First-principles data

At the PET-OMAD-S (machine-learned potential) level, MgRhPdZn in F-43m shows a lowest optical phonon at the zone centre (negative if imaginary) of 156.3 cm⁻¹.
According to GGA-PBEsol, the (110) surface of TiVO4 in I41md (11.4 Å film) has a density of states within about 0.2 eV of the Fermi level of 0.203 states/eV per atom, a spin polarisation near the Fermi level of 94.38 % and a largest spin moment on one atom of 1.137 μB.